Computed values

[PBEsol] FrAu2CuSe2 (C2/m), uniaxially strained by +1% along [010] (remark: doubtful): low-frequency dielectric constant = 8.8
[PBEsol] Al4NPSbAs (I-4) (remark: doubtful): low-frequency dielectric constant = 14.3
[PBEsol] Zn2SnSiN4 (I-4), -1% biaxial strain in the (001) plane: low-frequency dielectric constant = 11.1
[r2SCAN] LiCuGa2Se4 (I-4), uniaxially strained by -0.75% along [110]: low-frequency dielectric constant = 9.6
[r2SCAN] Na2CaSnSTe3 (Cm), biaxial ε∥ = +2%, (100) plane: low-frequency dielectric constant = 7.0
[r2SCAN] Li2SrSiS4 (I-42m): low-frequency dielectric constant = 8.8
[PBEsol] SrN3Cl (P21/m): low-frequency dielectric constant = 8.4
[r2SCAN] CsYHgF6 (P312): low-frequency dielectric constant = 6.9
[r2SCAN] ScAlSi2O7 (C2): low-frequency dielectric constant = 11.0
[r²SCAN+D3(BJ)-ATM] SrCaMgN6C6O6 (R3): low-frequency dielectric constant = 9.4
[PBEsol] Cs2K2OI2 (I4/mmm): low-frequency dielectric constant = 7.0
[PBEsol] Zn4S2SeTe (Pm) (remark: doubtful): low-frequency dielectric constant = 10.1
[PBEsol] BaCa2Sb2 (P-3m1): low-frequency dielectric constant = 14.5
[r2SCAN] 27R-SiC (R3m), -2% uniaxial strain along [0001]: low-frequency dielectric constant = 9.9; vs measured: unstrained SiC (phase not stated): static permittivity = 9.72 (300 K)
[r2SCAN] ScCa2BiO6 (R3): low-frequency dielectric constant = 16.3
[r2SCAN] CsRb2Au3Sb2 (R-3m), on the lattice of CsRb2Au3As2: low-frequency dielectric constant = 11.9
[PBEsol] FrCs3At4 (Im-3m): low-frequency dielectric constant = 8.1
[PBEsol] RbAsCl4 (C2): low-frequency dielectric constant = 8.8
[PBEsol] Ba2BiI (R-3m) (remark: doubtful): low-frequency dielectric constant = 15.0
[r2SCAN] beta-yttrium disilicate (C2/m), biaxial ε∥ = +1%, (001) plane: low-frequency dielectric constant = 8.8
[PBEsol] RbZn2AlS4 (I-42m): low-frequency dielectric constant = 10.3
[r²SCAN+D4] BSiPN4 (R3), +3% biaxial strain in the (10-10) plane: low-frequency dielectric constant = 6.5
[PBEsol] CaHfN2 (I-42d): low-frequency dielectric constant = 11.8
[PBEsol] Sb2ScAlO6 (R3m): low-frequency dielectric constant = 15.3
[LDA] CdHe2TiF6 (Fm-3m): low-frequency dielectric constant = 6.8
[PBEsol] CdIn2SiO6 (R-3): low-frequency dielectric constant = 15.4
[PBEsol] TlTaF6 (R-3): low-frequency dielectric constant = 6.1
[r2SCAN] YNbSe4 (I41/a) (remark: doubtful): low-frequency dielectric constant = 24.3
[r²SCAN+D4] lithium hydride (R3m): low-frequency dielectric constant = 12.8; vs measured: LiH (Fm-3m): static permittivity = 12.9 (298 K, lithium-7 isotope)
[PBEsol] CsKSn2O3 (C2): low-frequency dielectric constant = 10.4
[r²SCAN+D3(BJ)-ATM] SrCaHgF6 (Imm2): low-frequency dielectric constant = 8.2
[r2SCAN] CsK2Br3 (P-3m1): low-frequency dielectric constant = 5.0